DFT results

compound, symmetry, method, formation energy per atom [eV atom⁻¹]
Y2MgIr3Si4, No. 115, DFT (r2SCAN), -0.94
Zr5MnFe4, No. 123, DFT (r2SCAN), -0.02
Sc3Pd2PtIn3, P-62m, DFT (r2SCAN), -0.86
LaNi2AsP, No. 129, DFT (r2SCAN), -0.98
ordered SrIn0.5Ga0.5, No. 123, DFT (r2SCAN), -0.46
Ra3CoTa2O9, No. 164, r2SCAN+U, -3.05
HfPd5Si, No. 123, DFT (r2SCAN), -0.82
MgZr, No. 164, DFT (r2SCAN), 0.04